Simulation summary

AlSiGeTaO$_8$ [I$\bar{4}$m2]
functional: SevenNet-0 (machine-learned potential)
maximum zone-centre vibrational frequency of the computational cell: 1011 cm-1

Cr$_3$CoS$_4$Br$_4$, 2D form
functional: HSE03
valence band maximum below the vacuum level: 6.77 eV

In$_2$SeS [R3m], 2D form, number of layers: 2
functional: r2SCAN+D3(BJ)
mean distance to the closest neighbouring atom: 2.583 Å
thickness t measured between outermost atomic centres: 13.42 Å
mean interlayer distance: 8.104 Å

SnSi$_3$ [R3m], P$_{\mathrm{Si}}$ (next to 3 Si and 1 Sn), biaxial ε$_∥$ = +3% in (0001) ({111} in cubic indices), 1/21 substitution
functional: DFT-PBEsol
ΔE$_{sub}$: 0.33 eV

WZ InP, (11$\bar{2}$0) facet, 4.1 Å thick film
functional: DFT-r2SCAN
EA: 3.50 eV
measured: InP (F-43m): electron affinity = 4.35 eV

La$_3$AgGeS$_7$ [P6$_3$], V$_{\mathrm{La}}^{×}$, 24-atom simulation cell
functional: rSCAN
total spin magnetic moment of the cell: 0.998 μ_B
maximum local spin moment: 0.212 μ_B

SnPb$_2$Se$_2$Te [Immm], (100) facet, 8.7 Å thick film
functional: DFT-r2SCAN
remark: doubtful: it includes the strain energy of another functional's geometry
surface energy: 0.19 J/m²

Ba$_2$TiMnO$_6$ [P4/mmm]
functional: DFT-PBEsol
remark: not the ground state
magnetic moment: 0.30 Bohr magnetons per atom